DFT results

When the Al + Tc system (two neutral atoms in free space) (lowest electronic state found, relative to the separated-atom limit) is calculated with scalar-relativistic r²SCAN (remark: not checked against measurements; r2SCAN's free Tc atom has a configuration that isn't the lowest in CCSD(T)), the interaction energy (0.9 Å apart) is 152.8 eV, the interaction energy (1 Å apart) is 97.91 eV, the interaction energy (1.1 Å apart) is 62.42 eV, the interaction energy (1.2 Å apart) is 39.79 eV, the interaction energy (1.3 Å apart) is 25.09 eV and the interaction energy (1.4 Å apart) is 15.70 eV.
We ran scalar-relativistic PBE0 on the Ga + Os system (two neutral atoms in free space) (lowest electronic state found, relative to the separated-atom limit) (remark: not checked against measurements) and found that its interaction energy (0.35 Å apart) is 8162.3 eV, its interaction energy (0.4 Å apart) is 5539.7 eV, its interaction energy (0.45 Å apart) is 3893.9 eV, its interaction energy (0.5 Å apart) is 2798.9 eV, its interaction energy (0.6 Å apart) is 1470.7 eV and its interaction energy (0.7 Å apart) is 802.3 eV.
When the Pb + Bi system (two neutral atoms in free space) (lowest electronic state found, relative to the separated-atom limit) is calculated with scalar-relativistic CCSD(T) (remark: not checked against measurements; lacks spin-orbit coupling, which matters here), the interaction energy (1.2 Å apart) is 188.9 eV, the interaction energy (1.3 Å apart) is 122.7 eV, the interaction energy (1.4 Å apart) is 80.12 eV, the interaction energy (1.5 Å apart) is 52.45 eV, the interaction energy (1.6 Å apart) is 34.23 eV and the interaction energy (1.8 Å apart) is 13.95 eV.
When the Cr + Tc system (two neutral atoms in free space) (lowest electronic state found, relative to the separated-atom limit) is calculated with scalar-relativistic PBE0 (remark: not checked against measurements), the interaction energy (0.25 Å apart) is 10532.2 eV, the interaction energy (0.3 Å apart) is 6922.3 eV, the interaction energy (0.35 Å apart) is 4619.1 eV, the interaction energy (0.4 Å apart) is 3218.8 eV, the interaction energy (0.45 Å apart) is 2309.5 eV and the interaction energy (0.5 Å apart) is 1691.5 eV.
We ran scalar-relativistic LDA on the Na + Kr system (two neutral atoms in free space) (lowest electronic state found, relative to the separated-atom limit) (remark: not checked against measurements) and found that its interaction energy (3 Å apart) is 0.018 eV, its interaction energy (3.25 Å apart) is -0.018 eV and its interaction energy (3.5 Å apart) is -0.034 eV.
When the isolated neutral Nb–Nb diatomic system (lowest electronic state found, relative to the separated-atom limit) is calculated with scalar-relativistic CCSD(T) (remark: not checked against measurements), the interaction energy (1.8 Å apart) is -3.454 eV and the interaction energy (2 Å apart) is -4.826 eV.
We ran scalar-relativistic r²SCAN on the Cl + Tl system (two neutral atoms in free space) (lowest electronic state found, relative to the separated-atom limit) (remark: not checked against measurements; lacks spin-orbit coupling, which matters here) and found that its interaction energy (1.6 Å apart) is 10.32 eV, its interaction energy (1.8 Å apart) is 1.733 eV, its interaction energy (2 Å apart) is -2.200 eV and its interaction energy (2.2 Å apart) is -3.869 eV.
When the Be + Y system (two neutral atoms in free space) (lowest electronic state found, relative to the separated-atom limit) is calculated with scalar-relativistic PBE0 (remark: not checked against measurements), the interaction energy (0.35 Å apart) is 979.0 eV, the interaction energy (0.4 Å apart) is 700.6 eV, the interaction energy (0.45 Å apart) is 510.6 eV, the interaction energy (0.5 Å apart) is 380.0 eV, the interaction energy (0.6 Å apart) is 224.2 eV and the interaction energy (0.7 Å apart) is 141.4 eV.
We ran scalar-relativistic Hartree-Fock on the Ca + Re system (two neutral atoms in free space) (lowest electronic state found, relative to the separated-atom limit) (remark: not checked against measurements) and found that its interaction energy (0.3 Å apart) is 8546.1 eV, its interaction energy (0.35 Å apart) is 5714.0 eV, its interaction energy (0.4 Å apart) is 3926.8 eV, its interaction energy (0.45 Å apart) is 2752.8 eV, its interaction energy (0.5 Å apart) is 1978.9 eV and its interaction energy (0.6 Å apart) is 1096.1 eV.
We ran scalar-relativistic PBE0 on the Y + Sb system (two neutral atoms in free space) (lowest electronic state found, relative to the separated-atom limit) (remark: not checked against measurements) and found that its interaction energy (0.3 Å apart) is 11584.5 eV, its interaction energy (0.35 Å apart) is 7953.5 eV, its interaction energy (0.4 Å apart) is 5477.7 eV, its interaction energy (0.45 Å apart) is 3896.3 eV, its interaction energy (0.5 Å apart) is 2874.1 eV and its interaction energy (0.6 Å apart) is 1667.5 eV.
When the Y + Cs system (two neutral atoms in free space) (lowest electronic state found, relative to the separated-atom limit) is calculated with scalar-relativistic MP2 (remark: not checked against measurements), the interaction energy (0.35 Å apart) is 8319.9 eV, the interaction energy (0.4 Å apart) is 5705.8 eV, the interaction energy (0.45 Å apart) is 4092.6 eV, the interaction energy (0.5 Å apart) is 3047.2 eV, the interaction energy (0.6 Å apart) is 1768.8 eV and the interaction energy (0.7 Å apart) is 1042.0 eV.
When the P + In system (two neutral atoms in free space) (lowest electronic state found, relative to the separated-atom limit) is calculated with scalar-relativistic MP2 (remark: not checked against measurements), the interaction energy (0.6 Å apart) is 796.0 eV, the interaction energy (0.7 Å apart) is 487.1 eV, the interaction energy (0.8 Å apart) is 292.7 eV, the interaction energy (0.9 Å apart) is 177.6 eV, the interaction energy (1 Å apart) is 110.7 eV and the interaction energy (1.1 Å apart) is 70.85 eV.
When an isolated pair of neutral Sb and Pt atoms (lowest electronic state found, relative to the separate atoms) is calculated with scalar-relativistic PBE0 (remark: not checked against measurements), the interaction energy (0.4 Å apart) is 8589.2 eV, the interaction energy (0.45 Å apart) is 5979.5 eV, the interaction energy (0.5 Å apart) is 4308.8 eV, the interaction energy (0.6 Å apart) is 2399.9 eV, the interaction energy (0.7 Å apart) is 1383.4 eV and the interaction energy (0.8 Å apart) is 819.9 eV.
When the Mn + Rh system (two neutral atoms in free space) (lowest electronic state found, relative to the separated-atom limit) is calculated with scalar-relativistic MP2 (remark: not checked against measurements; far from CCSD(T), as second order isn't enough), the interaction energy (1.3 Å apart) is 18.39 eV and the interaction energy (1.4 Å apart) is 8.649 eV.
We ran scalar-relativistic Hartree-Fock on the V + Cr system (two neutral atoms in free space) (lowest electronic state found, relative to the separated-atom limit) (remark: not checked against measurements) and found that its interaction energy (1.1 Å apart) is 37.26 eV, its interaction energy (1.2 Å apart) is 24.96 eV, its interaction energy (1.3 Å apart) is 17.27 eV, its interaction energy (1.4 Å apart) is 12.23 eV, its interaction energy (1.5 Å apart) is 8.963 eV and its interaction energy (1.6 Å apart) is 6.689 eV.
We ran scalar-relativistic Hartree-Fock on an isolated pair of neutral N and Ne atoms (lowest electronic state found, relative to the separate atoms) (remark: not checked against measurements) and found that its interaction energy (0.7 Å apart) is 62.18 eV, its interaction energy (0.8 Å apart) is 37.98 eV, its interaction energy (0.9 Å apart) is 24.12 eV, its interaction energy (1 Å apart) is 16.40 eV, its interaction energy (1.1 Å apart) is 11.95 eV and its interaction energy (1.2 Å apart) is 9.246 eV.
When the Ar + Se system (two neutral atoms in free space) (lowest electronic state found, relative to the separated-atom limit) is calculated with scalar-relativistic LDA (remark: not checked against measurements), the interaction energy (1.8 Å apart) is 3.064 eV, the interaction energy (2 Å apart) is 1.224 eV, the interaction energy (2.2 Å apart) is 0.636 eV, the interaction energy (2.4 Å apart) is 0.570 eV, the interaction energy (2.6 Å apart) is 0.175 eV and the interaction energy (2.8 Å apart) is 0.002 eV.
When an isolated pair of neutral Ne and Rh atoms (lowest electronic state found, relative to the separate atoms) is calculated with scalar-relativistic Hartree-Fock (remark: not checked against measurements), the interaction energy (0.2 Å apart) is 8441.7 eV, the interaction energy (0.25 Å apart) is 5208.2 eV, the interaction energy (0.3 Å apart) is 3391.8 eV, the interaction energy (0.35 Å apart) is 2327.5 eV, the interaction energy (0.4 Å apart) is 1667.5 eV and the interaction energy (0.45 Å apart) is 1221.7 eV.
When the Nb + Cs system (two neutral atoms in free space) (lowest electronic state found, relative to the separated-atom limit) is calculated with scalar-relativistic LDA (remark: not checked against measurements), the interaction energy (2.4 Å apart) is -0.535 eV, the interaction energy (2.6 Å apart) is -1.156 eV and the interaction energy (2.8 Å apart) is -1.372 eV.
When an isolated pair of neutral Cr and La atoms (lowest electronic state found, relative to the separate atoms) is calculated with scalar-relativistic LDA (remark: not checked against measurements), the interaction energy (0.3 Å apart) is 8361.6 eV, the interaction energy (0.35 Å apart) is 5638.9 eV, the interaction energy (0.4 Å apart) is 3957.7 eV, the interaction energy (0.45 Å apart) is 2827.3 eV, the interaction energy (0.5 Å apart) is 2019.6 eV and the interaction energy (0.6 Å apart) is 1080.7 eV.
We ran scalar-relativistic Hartree-Fock on the He + Be system (two neutral atoms in free space) (lowest electronic state found, relative to the separated-atom limit) (remark: not checked against measurements) and found that its interaction energy (2 Å apart) is 0.645 eV, its interaction energy (2.2 Å apart) is 0.419 eV, its interaction energy (2.4 Å apart) is 0.266 eV, its interaction energy (2.6 Å apart) is 0.165 eV, its interaction energy (2.8 Å apart) is 0.102 eV and its interaction energy (3 Å apart) is 0.062 eV.
When the Br + Lu system (two neutral atoms in free space) (lowest electronic state found, relative to the separated-atom limit) is calculated with scalar-relativistic Hartree-Fock (remark: not checked against measurements), the interaction energy (0.35 Å apart) is 8541.0 eV, the interaction energy (0.4 Å apart) is 5797.7 eV, the interaction energy (0.45 Å apart) is 4077.4 eV, the interaction energy (0.5 Å apart) is 2938.3 eV, the interaction energy (0.6 Å apart) is 1554.5 eV and the interaction energy (0.7 Å apart) is 861.0 eV.
We ran scalar-relativistic Hartree-Fock on an isolated pair of neutral Li and F atoms (lowest electronic state found, relative to the separate atoms) (remark: not checked against measurements) and found that its interaction energy (0.6 Å apart) is 55.65 eV, its interaction energy (0.7 Å apart) is 35.81 eV, its interaction energy (0.8 Å apart) is 20.94 eV, its interaction energy (0.9 Å apart) is 10.59 eV, its interaction energy (1 Å apart) is 4.202 eV and its interaction energy (1.1 Å apart) is 0.383 eV.
When the Kr + Lu system (two neutral atoms in free space) (lowest electronic state found, relative to the separated-atom limit) is calculated with scalar-relativistic CCSD(T) (remark: not checked against measurements), the interaction energy (2 Å apart) is 5.487 eV, the interaction energy (2.2 Å apart) is 2.803 eV, the interaction energy (2.4 Å apart) is 1.500 eV, the interaction energy (2.6 Å apart) is 0.866 eV, the interaction energy (2.8 Å apart) is 0.486 eV and the interaction energy (3.75 Å apart) is 0.050 eV.